According to rev-vdW-DF2, WPtS3Te (P3m1, trigonal) has a volume per atom of 20.3 Å³/atom.

According to hybrid DFT (HSE06), ZrMn6GaSi5 (P-6m2) has a magnetization M of 1.69 μB/atom.

According to SOGGA, MnFe6Ge6 (P6/mmm, hexagonal) has an electronic density of states near the Fermi level (within about 0.4 eV) of 0.770 states/eV per atom, a spin polarisation in the vicinity of the Fermi level of -39.77 % and a highest spin moment of any atom of 3.674 μ_B.

According to DFT (r2SCAN), HfPdFeGa (I-4m2, tetragonal) (under +3.6% shear between [001] and [110]) has a magnetization M of 0.00 μB/atom.

At the r²SCAN+D3(BJ) level, C14H8S6 (P21/c, monoclinic) (pressure: 4 GPa) (remark: without LO-TO splitting) shows a highest phonon wavenumber at q = 0 (without LO–TO splitting) of 3323 cm⁻¹.

According to MACE-MPA-0 (machine-learned potential), B2 FeAl (under +1.5% shear between [001] and [110]) has a strain energy per atom of 1.162 meV per atom and a stress in shear of 2.127 GPa.

At the PET-MAD-S 1.6+D3(BJ) (machine-learned potential) level, BaSrSTe (R3m, rhombohedral) (remark: without LO-TO splitting) shows a highest phonon wavenumber at q = 0 (without LO–TO splitting) of 191 cm⁻¹.

According to DFT-PBEsol, Mn6NiBi2 (P-62m) (-3% biaxial strain in the (10-10) plane, other dimensions held) (remark: doubtful) has a spin polarisation in the vicinity of the Fermi level of 22.04 %.